Calculated properties

We ran PBEsol on Pb$_{2}$SnSe$_{2}$Te in I4mm (remark: doubtful: the gap is so narrow that the bands may be inverted) and found that its electron effective mass is 0.16 m_0.